Computed values

Vacancy-mediated Mn diffusion in NiAl (nickel monoaluminide) in Pm-3m, #221 (on the Al sublattice, in a pair with one Al vacancy) was studied in r²SCAN (remark: not checked against measurements; activation energies built on it missed their lab check), where its migration barrier in all three dimensions equals 2.15 eV and its highest saddle-point energy for solute jumps, relative to the most stable solute–vacancy pair equals 2.15 eV.

Within scalar-relativistic LDA, an isolated pair of neutral Mn and Os atoms (lowest electronic state found, head-on collision, by centre-of-mass energy) (remark: not checked against measurements) is found to have a r_min at 300 eV of 0.844 Å, a r_min at 1000 eV of 0.639 Å and a r_min at 3000 eV of 0.4623 Å.

Within ωB97X-D3(BJ), gaseous BH2(OtBu)⁺ (doublet, cation of: (tert-butoxy)borane) is found to have a q_Hirshfeld(B) of 0.34 e, a Hirshfeld charge per terminal H on the central B atom of 0.07 e, a Hirshfeld charge q(OtBu) of 0.52 e, a Hirshfeld spin population on the B atom of 0.10, a Hirshfeld N_α − N_β for each terminal H on the central B of 0.16 and a Hirshfeld spin population of the tert-butoxy group of 0.58.

Within r²SCAN, TaN/RuAl(110) interface with a thin melt-quenched TaN layer on CsCl-type RuAl (44×10¹⁴ atoms/cm² in the layer, 2-sample average, 101 Å² lateral cell) (remark: not checked against measurements; a learned potential made the layer) is found to have a fraction of reflected electrons with conserved in-plane wavevector of 0.56 and a fraction of electrons reflected into a different band of 0.35.

hydrolysis of the Si–N bond in the silicon nitride cluster model Si(NH2)(OH)2-NH2 by water in aqueous solution (3 further explicit waters, in pure water, a second alternative to the lowest path found, associative path) was studied in ωB97M-V/C-PCM//B3LYP-D4 (remark: this method missed its lab check; ωB97M-V's Si-N barriers are far below those from measured etch rates), where its ΔG‡(25 °C, largest rise from reactants or any earlier minimum) equals 71.2 kJ mol⁻¹.

An O atom (bonded to 2 In and 1 Ga; 3.47 Å from the defect) at an O vacancy holding one H (charge +1; as H on metal; the missing O was bonded to 3 In; nearest metals In at 2.1 Å, In at 2.2 Å, In at 2.4 Å, In at 3.1 Å and In at 3.2 Å) in amorphous In-Ga-Zn oxide (In:Ga:Zn = 4:2:3) was studied in LAK on r2SCAN geometries (remark: such values missed their lab check; a learned potential made the glass), where its oxygen-17 quadrupolar coupling C_Q equals 4.57 MHz.

The C_i-P_Si complex in 4H-silicon carbide (4H polytype, charge +1, spin 1, on the hexagonal site of Si, about Cs symmetry, nucleus: P with 4 C at 1.70 to 1.82 Å, part of the defect, 2.61 Å from the atom with the most spin) was studied in PBEsol on HSE06 geometries (remark: the isotropic part lacks core polarization; in a test radical the isotropic part was over 25% off the all-electron value), where its ³¹P Fermi contact hyperfine constant equals 182 MHz and its ³¹P anisotropic hyperfine coupling constant b (A∥ = a + 2b) equals 9.30 MHz.

the initial complex formed between CuCl and N2H4 in the gas phase before the oxidative-addition step that yields Cu(NH2)2Cl (in the singlet electronic state) was studied in ωB97M-V//ωB97X-D3(BJ) (remark: not checked against measurements), where its ΔH_298 with respect to the isolated reactants equals -156.1 kJ mol⁻¹.

Within rev-vdW-DF2 on r2SCAN+rVV10 geometries, one Zr atom on free-standing monolayer 1T-PtSe2 with one Se vacancy in the upper face (remark: the same calculation in r2SCAN+rVV10 missed its lab check; a lower state that displaces an atom of the sheet isn't counted) is found to have an E_ads at the most favorable site, referenced to the isolated atom, positive for binding of 7.54 eV and an energy at the global minimum site vs. adatom on the pristine sheet of -3.47 eV.

A Zn atom (bonded to 5 O; to 4 O without the defect; 3.45 Å from the defect) at interstitial H (charge -1; as a hydroxyl; nearest metals In at 2.7 Å, In at 2.8 Å, In at 2.9 Å, Ga at 2.9 Å and Ga at 2.9 Å) in amorphous indium gallium zinc oxide with an atomic ratio of In:Ga:Zn = 2:1:1 was studied in r²SCAN (remark: not checked against measurements; a learned potential made the glass; metals trap two of the electrons, and in HSE06 such forms are almost never as stable as charge +1; includes a lasting rearrangement of the glass; without the cell's charged background, about 0.2 eV higher per unit of positive charge; with the core hole its sign may differ), where its initial-state Zn 1s core-level binding energy shift relative to the Zn average in the defect-free film equals 0.06 eV and its defect-induced initial-state shift in the Zn 1s binding energy of the same atom equals -0.33 eV.

Within RPBE//rev-vdW-DF2, the reaction BF* → B* + F* on Ir(211) (remark: not checked against measurements) is found to have an energy change of the surface reaction, each species adsorbed on its own of 0.98 eV.

tetragonal (P42/nmc) HfO2 with N on 9.38% of the anion sites and compensating vacancies on 4.69% of the O sites (stress-free, Hf32O55N6 cell) was studied in r2SCAN+rVV10 (remark: this method missed its lab check), where its energy above the polar orthorhombic phase (Pca2_1) equals -16.6 meV per formula unit.

Re_Si in beta-silicon nitride was studied in G0W0 from r2SCAN + r2SCAN relaxation energies (remark: spin-orbit coupling matters here, and is left out; less sure for a partly filled d or f shell; the host's gap may be too narrow; not converged with the cell's size; not checked against measurements), where its acceptor ionization energy (0/-) equals 3.90 eV.

an O vacancy with added NH near the interface of amorphous Al2O3 on amorphous InGaZn4O7 (at a depth of 0.2 Å in amorphous Al2O3 from interface 1) was studied in HISS (remark: one site in one model; the passivant doesn't stay bonded at the defect; the same calculation in HSE06 missed its lab check), where its thermodynamic charge-state transition energy (+2/0) measured from the valence band top of amorphous InGaZn4O7 equals 1.33 eV.

Within PBE0-D3(BJ)//ωB97X-D3(BJ), the gas-phase dissociative electron attachment e⁻ + MoSF → MoF + S⁻ (remark: not checked against measurements) is found to have a thermochemical onset at 0 K of 2.42 eV.

the aqueous cleavage of the Si-N bond of Si(OPO(OH)2)(OH)2-NHSiH3 (a cluster model of nitride in phosphoric acid) by F⁻ (3 further explicit waters, etchant at 1 mol/L, associative path) was studied in ωB97M-V/SMD//B3LYP-D4 (remark: this method missed its lab check), where its electronic energy change from the isolated reactants to the product complex equals -147.8 kJ mol⁻¹.

MoCl5 adsorbed on a full inhibitor layer of acetic acid (bound by AcOH + OH* → C2H3O2* + H2O; 4.5 per nm²), less one molecule per cell, on hydroxylated m-ZrO2(-111), bridging OH coverage 4.5 nm⁻² (supercell area of 1.33 nm²) was studied in r2SCAN+rVV10, where its shortest distance from the molecule's Cl to the surface's Zr equals 2.97 Å, its height of the precursor Mo atom above the topmost heavy atom of the undisturbed layer equals 0.5 Å and its net Bader charge on the adsorbed molecule equals -0.07 e.

Within LAK on r2SCAN geometries, an O atom (bonded to 1 In, 1 Ga and 1 Zn; 2.44 Å from the defect) at an O vacancy holding one H (charge -1; as H on metal; the missing O was bonded to 1 In and 2 Ga; nearest metals Ga at 1.6 Å, In at 2.3 Å, Ga at 2.6 Å, Zn at 3.5 Å and Ga at 3.5 Å) in a-InGaZnO4 at a low density of 5.53 g/cm³ (remark: such values missed their lab check; a learned potential made the glass; metals trap two of the electrons, and in HSE06 such forms are almost never as stable as charge +1; includes a lasting rearrangement of the glass) is found to have an oxygen-17 quadrupolar coupling C_Q of 4.80 MHz.

Within transition-state theory on r2SCAN+rVV10, the reaction Ru(EtCp)2 → C14H17Ru* + H* (by C-H scission; Ru(EtCp)2 = bis(ethylcyclopentadienyl)ruthenium) at a full inhibitor layer of bis(dimethylamino)dimethylsilane (bound by SiMe2(NMe2)2 → SiC6H17N2* + ½ H2; 0.7 per nm²) on bare Co(0001) (1.47 nm² cell, gas at 10 Pa) (remark: not checked against measurements; no path to this product was searched; the inhibitors move aside, over an unknown barrier; with estimated vibrations) is found to have a log k_b (base 10, backward reaction, s⁻¹) at 250 °C of -1.9.

Within HSE06, O interstitial in an Pt(111)/amorphous HfO2/Pt(111) stack (located in the electrode at a distance of 2.9 Å from interface #1, areal concentration 9.9×10¹³ cm⁻²) (remark: one site in one model; run without spin) is found to have a Q_Bader(O) of -0.82 e.

the GeF(NH2) + F⁻ channel of DEA to gaseous GeF2(NH2) was studied in r2SCAN-D4//ωB97X-D3(BJ) (remark: not checked against measurements), where its thermochemical onset at 0 K equals 0.03 eV.

Within scalar-relativistic LDA, an isolated Co⁰–Hf⁰ atom pair (head-on approach along the lowest potential curve found, at the stated c.m. energy) (remark: not checked against measurements) is found to have a r_min at 300 eV of 0.835 Å, a r_min at 1000 eV of 0.635 Å and a r_min at 3000 eV of 0.4622 Å.

Within r²SCAN, N on O's site in amorphous In-Ga-Zn oxide (In:Ga:Zn = 1:2:1) (at an O site originally bonded to Ga at 1.95 Å, Ga at 1.98 Å, Zn at 2.03 Å, In at 2.16 Å) (remark: a learned potential made the glass; not checked against measurements, and a related check on crystals missed; a single hole may be bound too weakly; one site in one model) is found to have a donor ionization energy (+/0) of 0.46 eV, a trap depth E_c − E_t (0/-) of 1.01 eV, a trap level E_t − E_v (+/0) of 1.21 eV and an acceptor ionization energy (0/-) of 0.67 eV.

Within B3LYP-D4/C-PCM, the aqueous-phase Ge–Ge cleavage reaction of Ge(GeH3)(OH)2-GeH3 (a cluster model for Ge) with HF (explicit solvation by 3 further H2O, 1 mol dm⁻³ etchant, by an associative mechanism) (remark: this method missed its lab check; ωB97M-V's barriers for Ge and SiGe are far above those from measured etch rates) is found to have a free energy rise between the two structures that determine the ωB97M-V barrier (25 °C) of 126.5 kJ mol⁻¹.

Within PBEsol + non-self-consistent spin-orbit coupling on rescaled r2SCAN geometries, a substrate-free layer, 0.19 nm thick, parallel to the (0001) plane of Pd2Si (palladium silicide) in P-62m, #189 (1 atomic layer, both faces Pd/Si-terminated and cut 1.75 Å above the next Pd/Si layer, 300 K, current along [11-20]) (remark: not checked against measurements) is found to have a ballistic conductance per unit width at E − E_F = -0.2 eV of 2.80 G₀/nm, a ballistic conductance per unit width at E − E_F = -0.1 eV of 2.83 G₀/nm, a ballistic conductance per unit width at E − E_F = +0.1 eV of 3.30 G₀/nm and a ballistic conductance per unit width at E − E_F = +0.2 eV of 3.86 G₀/nm.

Within binary-encounter-Bethe (BEB) theory on Hartree-Fock orbitals with an ωB97M-V threshold, gaseous Ag(allyl) (name: (allyl)silver) (remark: not checked against measurements; Hartree-Fock's electronic state may differ from DFT's) is found to have a Maxwellian EII rate coefficient at kT_e = 2 eV of 8.5e-16 m³/s, a Maxwellian EII rate coefficient at kT_e = 3 eV of 4.6e-15 m³/s, a Maxwellian EII rate coefficient at kT_e = 5 eV of 2.3e-14 m³/s and a Maxwellian EII rate coefficient at kT_e = 10 eV of 1e-13 m³/s.

Sc_Al in CuAu-ordered GaAlAs2 (ordered alloy, elemental reference states for all atomic chemical potentials) was studied in rev-vdW-DF2 with HSE06 band edges (remark: not checked against measurements), where its midgap formation energy equals -0.11 eV and its most stable charge state with the Fermi level at midgap equals 0.00 e.

Within r2SCAN+rVV10, the reaction Si-H + H2 → Si-H + H2 of one molecule with one Si-H bond in hydrogenated amorphous silicon carbide (SiC:H) with 42% H (modelled as Si40C44H60) (at one 1.48 Å bond picked as typical, with the attacked Si bonded to H at 1.48, C at 1.85, C at 1.87 and C at 1.89 Å, and the leaving H to 1 Si) (remark: the glass is a bond-switching model; other bonds change too) is found to have a ZPE correction to the TS energy (relative to the gas-phase molecule and the empty glass) of 0.11 eV.

Within PBEsol, substitutional Cl on the Ru site at the Σ7(321)[-111] symmetric tilt grain boundary in CsCl-type RuAl (GB solute coverage = 1.0 atoms nm⁻²) (remark: not checked against measurements) is found to have a minimum E_seg with respect to an equivalent bulk RuAl site (negative if bound) of -1.64 eV.

Within B2GP-PLYP-D3(BJ)//ωB97X-D3(BJ), the HfF3 + Cl⁻ channel of DEA to gaseous HfF3Cl (remark: not checked against measurements) is found to have a thermochemical onset at 0 K of 1.79 eV.

An O atom (bonded to C, and to Ru of the surface) of intact adsorbed acetone on Ru(0001), with a quarter layer of O in hcp hollows (2×2) (coverage 0.99 per nm²) was studied in r2SCAN+rVV10, where its length of the O–C bond equals 1.23 Å, its distance from adsorbate O to the bonded surface Ru atom equals 2.11 Å and its height z (z = 0 at the top heavy atom of the adsorbate-free surface) equals 0.9 Å.

the formation of [Pd(C3H4N2)(OH)(H2O)2]⁺ from [Pd(H2O)4]²⁺ and C3H3N2⁻ with release of H2O in aqueous solution (ligand, in any protonation state: imidazole) was studied in DLPNO-CCSD(T)/CBS//B3LYP-D4 plus ωB97M-V/SMD solvation with no outer waters (remark: the same calculation in ωB97M-V/SMD missed its lab check; the method's mean absolute error on like measurements is 9.5 log units), where its log₁₀ K_bind (25 °C) equals 33.0.